## wurtzite AlN, Ti_{Al}–O_{N} center, charge 0, spin 1, about Cs symmetry, nucleus: N with 3 Al at 1.85 to 1.86 Å and 1 Ti at 2.14 Å, 2.14 Å from the atom with the most spin
DD-PBE0 on HSE06 geometries results
isotropic part of the nitrogen-14 hyperfine tensor: -2.41 MHz
axial part b of the ¹⁴N hyperfine interaction (A∥ = a_iso + 2b): 0.37 MHz
¹⁴N quadrupole coupling constant e²qQ/h: -0.30 MHz
net unpaired spin inside the atomic Voronoi polyhedron: 0.036 electrons

## beta-Si3N4, Hf_{Si}–C_{Si} center, charge -1, spin 1/2, about Cs symmetry, nucleus: N with 1 C at 1.38 Å, 1 Si at 1.69 Å and 1 Hf at 2.03 Å, 1.38 Å from the atom with the most spin
DD-PBE0 on HSE06 geometries results
isotropic part of the nitrogen-14 hyperfine tensor: -5.44 MHz
axial part b of the ¹⁴N hyperfine interaction (A∥ = a_iso + 2b): 1.66 MHz
¹⁴N quadrupole coupling constant e²qQ/h: 3.21 MHz
net unpaired spin inside the atomic Voronoi polyhedron: 0.025 electrons